DFT results

TaNbC2 (R-3m) (spin-orbit: if heavy) was studied in the bands' velocities (r²SCAN, with PBEsol's spin-orbit correction), where its plasma frequency (r2SCAN, with any SOC correction) equals 7.24 eV.
PtLaCa (P4/mmm, tetragonal) was studied in the bands' velocities (r²SCAN, with PBEsol's spin-orbit correction), where its plasma frequency (r2SCAN, with any SOC correction) equals 3.56 eV.
Within the bands' velocities (r²SCAN, with PBEsol's spin-orbit correction), LuBiO2 (R-3m) is found to have a plasma frequency (r2SCAN, with any SOC correction) of 5.12 eV.
Within the bands' velocities (r²SCAN, with PBEsol's spin-orbit correction), Sc2HfTaCN3 (P4mm) (spin-orbit: if heavy) is found to have a plasma frequency (r2SCAN, with any SOC correction) of 5.04 eV.